DFT results

When gaseous Bi(NEtMe)3 is calculated with PBE0-D3(BJ), the distance from the central Bi to the ligand N atom is 2.135 Å, the intrinsic atomic orbital charge on the central Bi is 1.09 e and the Bader charge of the central Bi atom is 1.46 e.

When gaseous Bi(NH2)3 (name: triamidobismuth) is calculated with ωB97X-D3(BJ), the bismuth–nitrogen distance (centre to ligand) is 2.121 Å and the nitrogen–bismuth–nitrogen angle is 91 °.